We ran LAK on r²SCAN geometries on a Ga atom (bonded to 4 O; 3.81 Å from the defect) at interstitial H (charge -1; as H on metal; nearest metals Ga at 1.5 Å, Zn at 2.1 Å, Ga at 2.5 Å, Ga at 2.8 Å and Ga at 2.9 Å) in amorphous gallium zinc oxide with an atomic Ga:Zn ratio of 5:1 (remark: such values missed their lab check; a learned potential made the glass; usually not the lowest form at this charge; the sign means little, as η is near 1) and found that its quadrupole coupling C_Q of ⁷¹Ga is 20.3 MHz. When a Ga atom (with a share of the trapped electrons; neighbours O at 1.84, 1.92 and 1.95 Å; nearest metal In at 2.67 Å; 3.8 Å from the defect) at interstitial H (charge -1; as a hydroxyl; nearest metals In at 2.5 Å, In at 2.5 Å, Zn at 2.9 Å, In at 2.9 Å and Zn at 3.0 Å) in In-Ga-Zn oxide (amorphous, 2:1:3 metal atomic ratio) is calculated with LAK on r²SCAN geometries (remark: such values missed their lab check; a learned potential made the glass; metals trap two of the electrons, and in HSE06 such forms are almost never as stable as charge +1; includes a lasting rearrangement of the glass; the sign means little, as η is near 1), the quadrupole coupling C_Q of ⁷¹Ga is -16.1 MHz and the field-gradient asymmetry η is 0.90. We ran LAK on r²SCAN geometries on a Ga atom (bonded to 4 O; 3.03 Å from the defect) at an O vacancy holding two H (charge +2; as one H on metal and a hydroxyl; the missing O was bonded to 1 In and 2 Ga; nearest metals Ga at 1.8 Å, Ga at 1.9 Å, In at 2.3 Å, Ga at 3.1 Å and Ga at 3.3 Å) in amorphous indium gallium oxide with an atomic In:Ga ratio of 1:5 (remark: such values missed their lab check; a learned potential made the glass; the sign means little, as η is near 1) and found that its quadrupole coupling C_Q of ⁷¹Ga is -18.2 MHz. When a Ga atom (bonded to 5 O; 3.33 Å from the defect) at an O vacancy holding one H (charge -1; as H on metal; the missing O was bonded to 4 Zn; nearest metals Zn at 1.7 Å, Zn at 2.0 Å, Zn at 2.3 Å, Zn at 2.7 Å and Zn at 3.3 Å) in amorphous gallium zinc oxide with an atomic Ga:Zn ratio of 1:2 is calculated with LAK on r²SCAN geometries (remark: such values missed their lab check; a learned potential made the glass; it may ionize in a larger cell; metals trap two of the electrons, and in HSE06 such forms are almost never as stable as charge +1; includes a lasting rearrangement of the glass; the sign means little, as η is near 1), the quadrupole coupling C_Q of ⁷¹Ga is 24.6 MHz. We ran r2SCAN meta-GGA on a Ga atom (bonded to 4 O; 2.30 Å from the defect) at interstitial H (charge +1; as a hydroxyl; nearest metals Ga at 2.3 Å, Ga at 2.6 Å, In at 2.7 Å, Ga at 2.8 Å and In at 3.0 Å) in In-Ga-Zn oxide (amorphous, 1:2:1 metal atomic ratio) (remark: such values missed their lab check; a learned potential made the glass) and found that its quadrupole coupling C_Q of ⁷¹Ga is -22.8 MHz and its field-gradient asymmetry η is 0.22. When a Ga atom (bonded to 4 O; to 5 O without the defect; 3.03 Å from the defect) at an O vacancy holding one H (charge +1; as H on metal; the missing O was bonded to 1 In and 3 Ga; nearest metals Ga at 1.9 Å, Ga at 1.9 Å, Ga at 2.4 Å, In at 2.7 Å and Ga at 3.2 Å) in amorphous indium gallium oxide with an atomic In:Ga ratio of 1:2 is calculated with r2SCAN meta-GGA (remark: such values missed their lab check; a learned potential made the glass), the quadrupole coupling C_Q of ⁷¹Ga is -17.3 MHz and the field-gradient asymmetry η is 0.72. When a Ga atom (bonded to 5 O; to 4 O without the defect; 2.46 Å from the defect) at interstitial H (charge -1; as a hydroxyl; nearest metals Ga at 2.5 Å, Zn at 2.7 Å, Ga at 2.8 Å, Zn at 2.9 Å and In at 2.9 Å) in amorphous In-Ga-Zn oxide (In:Ga:Zn = 1:3:6) is calculated with r2SCAN meta-GGA (remark: such values missed their lab check; a learned potential made the glass; metals trap two of the electrons, and in HSE06 such forms are almost never as stable as charge +1; includes a lasting rearrangement of the glass), the quadrupole coupling C_Q of ⁷¹Ga is -11.5 MHz and the field-gradient asymmetry η is 0.63. When a Ga atom (bonded to 4 O; 3.65 Å from the defect) at an O vacancy (charge +2; the missing O was bonded to 2 Ga and 1 Zn; nearest metals Ga at 1.9 Å, Zn at 2.0 Å, Ga at 2.7 Å, Ga at 3.3 Å and Zn at 3.4 Å) in amorphous gallium zinc oxide with an atomic Ga:Zn ratio of 1:1 is calculated with r2SCAN meta-GGA (remark: such values missed their lab check; a learned potential made the glass), the quadrupole coupling C_Q of ⁷¹Ga is -15.0 MHz and the field-gradient asymmetry η is 0.69. We ran r2SCAN meta-GGA on a Ga atom (bonded to 4 O; to 5 O without the defect; 2.50 Å from the defect) at an O vacancy (charge +2; the missing O was bonded to 2 In and 1 Ga; nearest metals In at 2.0 Å, In at 2.3 Å, Ga at 2.5 Å, In at 3.1 Å and In at 3.4 Å) in In-Ga-Zn oxide (amorphous, 2:1:1 metal atomic ratio) (remark: such values missed their lab check; a learned potential made the glass; includes a lasting rearrangement of the glass) and found that its quadrupole coupling C_Q of ⁷¹Ga is -16.0 MHz and its field-gradient asymmetry η is 0.81. We ran r2SCAN meta-GGA on a Ga atom (bonded to 5 O at 1.91 to 2.00 Å) in In-Ga-Zn oxide (amorphous, 2:1:2 metal atomic ratio) (pristine, quenched model 7) (remark: such values missed their lab check; a learned potential made the glass) and found that its quadrupole coupling C_Q of ⁷¹Ga is 17.0 MHz and its field-gradient asymmetry η is 0.86. We ran LAK on r²SCAN geometries on a Ga atom (bonded to 4 O; 2.41 Å from the defect) at interstitial H (charge +1; as a hydroxyl; nearest metals Zn at 2.4 Å, Ga at 2.4 Å, Zn at 2.6 Å, In at 2.7 Å and Ga at 3.3 Å) in amorphous In-Ga-Zn oxide (In:Ga:Zn = 1:1:4) (remark: such values missed their lab check; a learned potential made the glass; includes a lasting rearrangement of the glass) and found that its quadrupole coupling C_Q of ⁷¹Ga is 28.6 MHz. When a Ga atom (bonded to 6 O; 3.80 Å from the defect) at an O vacancy (charge 0; the missing O was bonded to 2 In, 1 Ga and 1 Zn; nearest metals In at 1.7 Å, Ga at 1.8 Å, Zn at 2.2 Å, In at 2.4 Å and In at 3.4 Å) in In-Ga-Zn oxide (amorphous, 3:2:1 metal atomic ratio) is calculated with LAK on r²SCAN geometries (remark: such values missed their lab check; a learned potential made the glass), the quadrupole coupling C_Q of ⁷¹Ga is 14.8 MHz. We ran r2SCAN meta-GGA on a Ga atom (bonded to 4 O at 1.82 to 1.98 Å) in In-Ga-Zn oxide (amorphous, 3:1:1 metal atomic ratio) (pristine, quenched model 5) (remark: such values missed their lab check; a learned potential made the glass) and found that its quadrupole coupling C_Q of ⁷¹Ga is 26.3 MHz and its field-gradient asymmetry η is 0.77. When a Ga atom (with a share of the trapped electrons; neighbours O at 1.88, 1.95 and 2.03 Å; nearest metal Zn at 2.51 Å; 1.62 Å from the defect) at an O vacancy with one H 2.1 Å away (charge -1; as H on metal; the missing O was bonded to 1 Ga and 2 Zn; the metals nearest to the vacant site are Zn at 1.4 Å, Ga at 1.6 Å, Zn at 2.8 Å, Zn at 3.4 Å and Zn at 3.6 Å) in amorphous InGaZnO₄ is calculated with LAK on r²SCAN geometries (remark: such values missed their lab check; a learned potential made the glass; metals trap two of the electrons, and in HSE06 such forms are almost never as stable as charge +1), the quadrupole coupling C_Q of ⁷¹Ga is -33.3 MHz and the field-gradient asymmetry η is 0.42. We ran HSE06 on r²SCAN geometries on a Ga atom (bonded to 5 O at 1.88 to 1.98 Å) in In-Ga-Zn oxide (amorphous, 1:4:1 metal atomic ratio) (pristine, quenched model 4) (remark: such values missed their lab check; a learned potential made the glass; the sign means little, as η is near 1) and found that its quadrupole coupling C_Q of ⁷¹Ga is 15.2 MHz. When a Ga atom (bonded to 5 O; 3.48 Å from the defect) at an O vacancy with one H 2.5 Å away (charge -1; as H on metal; the missing O was bonded to 3 Ga; the metals nearest to the vacant site are Ga at 1.1 Å, Ga at 1.6 Å, Ga at 2.5 Å, Ga at 3.1 Å and Ga at 3.4 Å) in amorphous Ga₂O₃ is calculated with r2SCAN meta-GGA (remark: such values missed their lab check; a learned potential made the glass; metals trap two of the electrons), the quadrupole coupling C_Q of ⁷¹Ga is 13.8 MHz and the field-gradient asymmetry η is 0.45. We ran LAK on r²SCAN geometries on a Ga atom (bonded to 4 O; 3.60 Å from the defect) at an O vacancy holding one H (charge -1; as H on metal; the missing O was bonded to 3 Ga; nearest metals Ga at 1.5 Å, Ga at 1.7 Å, Ga at 2.1 Å, Zn at 3.6 Å and Ga at 3.6 Å) in amorphous gallium zinc oxide with an atomic Ga:Zn ratio of 2:1 (remark: such values missed their lab check; a learned potential made the glass; metals trap two of the electrons) and found that its quadrupole coupling C_Q of ⁷¹Ga is -11.7 MHz. We ran HSE06 on r²SCAN geometries on a Ga atom (bonded to 4 O; 2.67 Å from the defect) at interstitial H (charge -1; as H on metal; nearest metals In at 1.9 Å, In at 2.0 Å, Ga at 2.7 Å, In at 3.2 Å and In at 3.2 Å) in amorphous indium gallium oxide with an atomic In:Ga ratio of 3:1 (remark: such values missed their lab check; a learned potential made the glass; usually not the lowest form at this charge; includes a lasting rearrangement of the glass) and found that its quadrupole coupling C_Q of ⁷¹Ga is 19.0 MHz. When a Ga atom (bonded to 4 O; 2.80 Å from the defect) at interstitial H (charge -1; as H on metal; nearest metals Zn at 1.8 Å, In at 2.0 Å, Zn at 2.6 Å, Ga at 2.8 Å and Ga at 2.9 Å) in In-Ga-Zn oxide (amorphous, 1:3:2 metal atomic ratio) is calculated with r2SCAN meta-GGA (remark: such values missed their lab check; a learned potential made the glass; usually not the lowest form at this charge), the quadrupole coupling C_Q of ⁷¹Ga is 5.9 MHz and the field-gradient asymmetry η is 0.59. We ran LAK on r²SCAN geometries on a Ga atom (bonded to 4 O and 1 H; to 6 O without the defect; 1.74 Å from the defect) at an O vacancy with one H 3.6 Å away (charge -1; as H on metal; the missing O was bonded to 2 In, 1 Ga and 1 Zn; the metals nearest to the vacant site are Zn at 1.8 Å, In at 1.8 Å, Zn at 2.5 Å, In at 2.7 Å and In at 3.5 Å) in amorphous In-Ga-Zn oxide (In:Ga:Zn = 4:1:1) (remark: such values missed their lab check; a learned potential made the glass; it may ionize in a larger cell; metals trap two of the electrons, and in HSE06 such forms are almost never as stable as charge +1) and found that its quadrupole coupling C_Q of ⁷¹Ga is -18.2 MHz. We ran HSE06 on r²SCAN geometries on a Ga atom (bonded to 4 O; 3.19 Å from the defect) at interstitial H (charge -1; as H on metal; nearest metals Zn at 1.6 Å, Ga at 1.7 Å, Ga at 3.2 Å, Ga at 3.5 Å and Zn at 3.6 Å) in In-Ga-Zn oxide (amorphous, 2:3:1 metal atomic ratio) (remark: such values missed their lab check; a learned potential made the glass; usually not the lowest form at this charge; the sign means little, as η is near 1) and found that its quadrupole coupling C_Q of ⁷¹Ga is -27.0 MHz. When a Ga atom (bonded to 4 O at 1.78 to 1.88 Å) in amorphous indium gallium oxide with an atomic In:Ga ratio of 1:1 (pristine, quenched model 8) is calculated with HSE06 on r²SCAN geometries (remark: such values missed their lab check; a learned potential made the glass), the quadrupole coupling C_Q of ⁷¹Ga is -12.3 MHz.